Calculated properties

PBE predicts that the (010) facet of Mg₃NiC₄ (space group Immm) (4.3 Å film) has a CBM depth below vacuum of 3.44 eV.
HSE06 gives Ge7Si3 (space group R3m) a calculated maximum bandgap in the neighbourhood of the Fermi energy of 1.038 eV and a calculated energy of the lowest unoccupied state relative to the highest occupied state of 1.038 eV.
r2SCAN predicts that Ta₂WNb₃C₃N₃ (space group P31m) has a formation energy from the elements of -0.86 eV/atom.
PBEsol gives AlIn₂GaTe₃Se (space group Immm) an average volume per atom of 25.8 Å³/atom.
r2SCAN predicts that NbWSe₄ (space group P6̄m2) has a D(E) averaged from about 0.4 eV below to about 0.4 eV above EF of 0.393 states/eV per atom.
rVV10 gives the (112̄0) facet of Li₂SnN₂ (space group P3̄m1) (9.8 Å film) (remark: doubtful: it includes the strain energy of another functional's geometry) a specific surface energy of 1.51 J m-2.
revTPSS gives TaWTe₄ (space group P6̄m2) (remark: doubtful: it includes the strain energy of another functional's geometry) a formation energy from the elements of -0.21 eV/atom.
r²SCAN+D3(BJ)-ATM predicts that Mg₄Zn₃O₇ (space group C2/m) has an orientationally averaged effective hole mass (harmonic average) of 1.422 m_e.
LDA gives the (100) facet of Mo₃B₂ (space group P4/mbm) (6.0 Å film) a D(E) averaged from about 0.2 eV below to about 0.2 eV above EF of 0.518 states/eV per atom.
HSE03 predicts that Sc₃GaO₆ (space group R3) (remark: doubtful: it includes the strain energy of another functional's geometry) has an alloy formation enthalpy from the R3̄c parent compounds Sc₂O₃ and Ga₂O₃ of 23.44 meV/atom.
PBEsol predicts that Co3PdGeSi3 (space group R3) (remark: doubtful: the average over energy may be far from the value at the Fermi level itself, and can even change the other way) has a D(E) averaged from about 0.4 eV below to about 0.4 eV above EF of 0.370 states/eV per atom.
MACE-MPA-0 (machine-learned potential) gives spinel SiGe₂N₄ an alloy formation enthalpy from the Fd3̄m parent compounds Ge₃N₄ and Si₃N₄ of 64.89 meV/atom.